Simulation summary

HfTi3NbN5 (R3m), +1% biaxial strain in the (0001) plane, other dimensions held by SevenNet-0 (machine-learned potential) → strain energy 3.609 meV per atom, mean in-plane stress (negative in compression) 5.572 GPa
YAu4Al8 (I4/mmm, No. 139), in the unit cell of YCu4Al8 by LDA → density of states within about 0.4 eV of the Fermi energy 0.264 states/eV per atom
epsilon-Ag3Sn (Pmmn), +4.5% biaxial strain in the (010) plane, other dimensions held by PBE → calculated E_gap 0.00 eV; vs measured: unstrained Ag3Sn (Pmmn): band gap 0 eV (a metal, no gap)
CoNi4Si10 (I4/mmm, No. 139), (001) plane strained biaxially by +0.5% by PBEsol → atomic volume 13.0 Å^3/atom
Al4AsN3 (Cm, No. 8) by r2SCAN → lattice parameter a 12.17 Å, lattice parameter b 3.327 Å, c 5.755 Å, volumetric mass density 3.592 g/cm³, mean nearest-neighbour distance 1.969 Å, ∠(a, c) of the conventional cell 116.8 °
rutile VO2 (P42/mnm), -1.5% uniaxial strain along [001] by PBE+U → calculated E_gap 0.00 eV; vs measured: unstrained VO2 (monoclinic): band gap 0.7 eV (semiconducting phase below 68 C)
Sr3Fe2O5Br2 (I4/mmm, No. 139), (001) plane strained biaxially by +1% by PBE+D3(BJ) (remark: not the ground state) → calculated E_gap 0.00 eV
Cd4SeTe3 (Cm, No. 8), (100) plane strained biaxially by -1.2% by r2SCAN → atomic volume 33.1 Å^3/atom
Ga5AlSb6 (P3m1, No. 156), external pressure of 4.5 GPa by r2SCAN → volumetric change -6.806 %
half-Heusler VRuSb (F-43m, No. 216) by r2SCAN+SOC → longitudinal sound speed in the polycrystalline material 5.430 km/s, transverse acoustic velocity vT in polycrystalline form 2.532 km/s, Debye temperature from elastic wave velocities 323.5 K
TaVN2 (P3m1, No. 156) by PBE → volumetric mass density 9.077 g/cm³, mean nearest-neighbour distance 1.950 Å, lattice parameter a 3.304 Å, c 10.06 Å, avg. NN distance at the V site (4 neighbors) 1.944 Å
CuAl5 (P4/mmm, No. 123) by PBE → volumetric mass density 3.535 g/cm³, mean nearest-neighbour distance 2.733 Å, lattice parameter a 2.853 Å, c 11.46 Å, avg. NN distance at the Cu site (12 neighbors) 2.700 Å
Hf2Ti2VN5 (I4/mmm), +2% biaxial strain in the (001) plane, other dimensions held by PBE → density of states within about 0.2 eV of the Fermi energy 0.519 states/eV per atom
MgZnSe2 (R-3m, No. 166), uniaxial strain ∥ [0001]: +2% by r2SCAN → atomic volume 19.9 Å^3/atom
YScN2 (P4/mmm, No. 123), under uniaxial strain of +2% in the [110] direction, other dimensions fixed by SevenNet-0 (machine-learned potential) → strain energy 4.973 meV per atom, uniaxial normal stress (compression negative) 5.803 GPa
Pt2Pd2GeSi (Cm) by PBEsol → density of states within about 0.4 eV of the Fermi energy 0.324 states/eV per atom